crystal & space group & system & method & remark & result & experiment \\
\hline
Ge$_{3}$Si & No. 156 & - & HSE06 & - & calculated widest gap in the density of states around E$_{F}$ 0.659 eV; calculated HOMO-LUMO energy gap ΔE$_{HL}$ 0.659 eV & - \\
BeMg$_{2}$S$_{2}$Se & No. 156 & neutral Se$_{S}$ (next to 3 Be and 1 Mg), 24-atom supercell & HSE03 & - & calculated widest gap in the density of states around E$_{F}$ 3.322 eV; calculated HOMO-LUMO energy gap ΔE$_{HL}$ 3.322 eV & - \\
Zn$_{2}$SiGeAs$_{4}$ & No. 82 & - & HSE03 & - & calculated widest gap in the density of states around E$_{F}$ 1.254 eV; calculated HOMO-LUMO energy gap ΔE$_{HL}$ 1.254 eV & - \\
Pb2SnS2Se & P3m1 & neutral Pb vacancy (next to 3 S and 3 Se), 24-atom cell & HSE06@PBE & - & calculated widest gap in the density of states around E$_{F}$ 0.756 eV; calculated HOMO-LUMO energy gap ΔE$_{HL}$ 0.756 eV & - \\
Li$_{6}$O$_{2}$ClBr & No. 123 & Ni$_{Li}$ (site 2 of 3), 1-in-18 replacement & r2SCAN & - & calculated widest gap in the density of states around E$_{F}$ 1.236 eV; calculated HOMO-LUMO energy gap ΔE$_{HL}$ 1.052 eV & - \\
SnSeO$_{4}$ & No. 62 & Bi$_{Sn}$, 1-in-4 replacement & PBEsol & - & calculated widest gap in the density of states around E$_{F}$ 1.102 eV; calculated HOMO-LUMO energy gap ΔE$_{HL}$ 0.000 eV & - \\
K3Ta2NbO9 & P4/mmm & F substituting for O (site 2 of 4), 1 in 36 & revPBE & - & calculated widest gap in the density of states around E$_{F}$ 1.686 eV; calculated HOMO-LUMO energy gap ΔE$_{HL}$ 0.000 eV & - \\
Al$_{6}$C$_{3}$N$_{2}$ & No. 166 & - & HSE06 & doubtful & calculated widest gap in the density of states around E$_{F}$ 0.242 eV & - \\
hexagonal Na₂ThF₆ & P-62m & neutral thorium on the sodium site (Th(Na)), 27-site supercell & PBEsol & - & calculated widest gap in the density of states around E$_{F}$ 6.096 eV; calculated HOMO-LUMO energy gap ΔE$_{HL}$ 0.288 eV & - \\
CdZn$_{3}$SO$_{3}$ & No. 6 & Ga$_{Cd}$, +1.5% biaxial strain in the (001) plane (indexed on the ordered cell), 1 in 4 & PBE & - & calculated widest gap in the density of states around E$_{F}$ 0.447 eV; calculated HOMO-LUMO energy gap ΔE$_{HL}$ 0.000 eV & - \\
Li$_{7}$VAs$_{4}$ & No. 15 & Te$_{As}$ (site 2 of 2), 1-in-8 replacement & PBEsol & - & calculated widest gap in the density of states around E$_{F}$ 0.693 eV; calculated HOMO-LUMO energy gap ΔE$_{HL}$ 0.000 eV & - \\
Sr3SeTe2 & P-6m2 & neutral Se vacancy, 24-atom cell & HSE03 & - & calculated widest gap in the density of states around E$_{F}$ 1.667 eV; calculated HOMO-LUMO energy gap ΔE$_{HL}$ 0.373 eV; total spin moment m$_{s}$ of the cell 0.000 μB; highest spin magnetic moment among all atomic sites 0.000 μB & - \\
MgZnO$_{2}$ & No. 40 & Ga$_{Zn}$ (site 1 of 2), 1-in-8 replacement & PBE & - & calculated widest gap in the density of states around E$_{F}$ 1.717 eV; calculated HOMO-LUMO energy gap ΔE$_{HL}$ 0.000 eV & Mg0.5Zn0.5O (alloy): band gap 4.5 eV (film, metastable solid solution) \\
Li2InAlSe4 & I-4 & Ga substituting for Al, 1 in 4 & HSE06@PBE & - & calculated widest gap in the density of states around E$_{F}$ 2.998 eV; calculated HOMO-LUMO energy gap ΔE$_{HL}$ 2.998 eV & - \\
Ga$_{2}$AlP$_{3}$ & No. 156 & neutral v$_{P}$ (next to 3 Al and 1 Ga), 24-atom supercell & LDA & doubtful: the moment doesn't fit the electron count, so bands are partly filled on this k-mesh & calculated widest gap in the density of states around E$_{F}$ 0.422 eV; calculated HOMO-LUMO energy gap ΔE$_{HL}$ 0.000 eV & - \\
Hf$_{3}$Si$_{3}$N$_{8}$ & No. 146 & C$_{N}$ (next to 3 Si), 1-in-16 replacement & HSE06@PBE & doubtful & calculated widest gap in the density of states around E$_{F}$ 2.236 eV & - \\
Ge$_{4}$SnSiN$_{8}$ & No. 160 & neutral v$_{Ge}$ (4-fold site), 28-atom supercell & r2SCAN & - & calculated widest gap in the density of states around E$_{F}$ 0.503 eV; calculated HOMO-LUMO energy gap ΔE$_{HL}$ 0.000 eV & - \\
Ge$_{9}$Si$_{26}$P & No. 160 & - & GFN1-xTB (tight binding) & - & calculated widest gap in the density of states around E$_{F}$ 0.273 eV; calculated HOMO-LUMO energy gap ΔE$_{HL}$ 0.000 eV & - \\
antifluorite Na$_{2}$Te & - & neutral Li$_{i}$, 24-atom supercell & SCAN & - & calculated widest gap in the density of states around E$_{F}$ 2.338 eV; calculated HOMO-LUMO energy gap ΔE$_{HL}$ 0.000 eV & - \\
SrSnNCl & R3m & - & HSE06@PBE & - & calculated widest gap in the density of states around E$_{F}$ 2.302 eV; calculated HOMO-LUMO energy gap ΔE$_{HL}$ 2.302 eV & - \\
α-AlF$_{3}$ & No. 167 & - & HSE06@PBE & - & calculated widest gap in the density of states around E$_{F}$ 10.50 eV; calculated HOMO-LUMO energy gap ΔE$_{HL}$ 10.50 eV & band gap 11.0 eV (approximate value) \\
Na$_{2}$Cu$_{4}$S$_{3}$ & No. 12 & - & r2SCANh & - & calculated widest gap in the density of states around E$_{F}$ 0.755 eV; calculated HOMO-LUMO energy gap ΔE$_{HL}$ 0.755 eV & - \\
Zr$_{3}$Si$_{3}$N$_{8}$ & No. 146 & S$_{N}$ (next to 3 Zr), 12.5% S substitution & PBE & - & calculated widest gap in the density of states around E$_{F}$ 1.460 eV; calculated HOMO-LUMO energy gap ΔE$_{HL}$ 0.000 eV & - \\
Sc2InN3 & P-3m1 & neutral Sc-on-In antisite, 36-atom cell & WC & - & calculated widest gap in the density of states around E$_{F}$ 0.542 eV; calculated HOMO-LUMO energy gap ΔE$_{HL}$ 0.542 eV & - \\